First-principles data

MACE-MPA-0 (machine-learned potential) gives Co3Au (space group Pm-3m, No. 221) a polycrystalline shear modulus in the Voigt-Reuss-Hill approximation of 83.72 GPa, a VRH-averaged elastic modulus E of 217.5 GPa, an elastic modulus C11 of 251.9 GPa, an elastic modulus C12 of 144.1 GPa, an elastic modulus C44 of 112.5 GPa and a Poisson's ratio νH in the Hill approximation of 0.299.